LAK on r2SCAN geometries predicts that an O atom (bonded to 2 In and 1 Zn; 3.05 Å from the defect) at interstitial H (charge -1; as H on metal; nearest metals Ga at 1.6 Å, Ga at 2.3 Å, In at 2.5 Å, Ga at 3.0 Å and Ga at 3.2 Å) in amorphous InGaZnO4 (cooled at 270 K/ps) (remark: such values missed their lab check; a learned potential made the glass; usually not the lowest form at this charge) has a ¹⁷O NMR quadrupolar coupling parameter C_Q of 5.53 MHz.